First-principles data

HSE03 gives ordered Mg<sub>0.5</sub>Zn<sub>0.5</sub>Sn<sub>2</sub>O<sub>5</sub> in Amm2 a theoretical band gap of 2.62 eV.
DFT (PBEsol) predicts that ordered AlP<sub>0.5</sub>As<sub>0.5</sub> in R3m (in the Ga<sub>2</sub>PAs lattice) has a bulk modulus of 84 GPa.
MACE-MPA-0 (machine-learned potential) gives Bi1 Na1 Te2 in I4<sub>1</sub>/amd a lowest optical phonon at the zone centre (negative if imaginary) of -59.90 cm⁻¹.
GW (G0W0@PBE) gives H6 Na2 Pt1 in Fm-3m (+3% equibiaxial strain in (001), other strain components zero) a theoretical band gap of 5.85 eV.
DFT (PBEsol) predicts that Zr2TlC in P63/mmc (-3% biaxial strain in the (11-20) plane) has a strain normal to the (11-20) plane of 1.765 %.
DFT-LDA predicts that Au2 Pb1 in Fd-3m (+2.4% isotropic strain within the (110) plane) (remark: doubtful) has an energy relative to the unstrained cell of 11.24 meV/atom.
SevenNet-0+D3(BJ) (machine-learned potential) predicts that ordered Ca<sub>0.5</sub>Ba<sub>0.5</sub>Hf<sub>0.5</sub>Zr<sub>0.5</sub>O<sub>3</sub> in Pm (uniaxial strain ∥ [100]: +1%) has an energy relative to the unstrained cell of 0.715 meV/atom and a uniaxial stress, positive in tension of 1.594 GPa.
Tersoff (force field) gives zinc-blende GaAs in F-43m (-2% biaxial strain in the (110) plane) a lowest optical phonon at the zone centre (negative if imaginary) of 355.5 cm⁻¹.
rVV10 predicts that Al1 B2 N3 in C2/m has a volume of 10.8 Å³ per atom.
PBE+D3(BJ) gives InGa3Te4 in P3m1 (+1.5% uniaxial strain along [1-100], other dimensions held) (remark: doubtful: the gap is so narrow that the bands may be crossed or inverted) a theoretical smallest direct gap of 0.113 eV.
DFT (PBEsol) gives O1 P1 Pr1 Zn1 in R-3m a volume of 16.9 Å³ per atom.
PBE0 predicts that B1 In1 N2 in P3m1 has a theoretical smallest direct gap of 2.647 eV.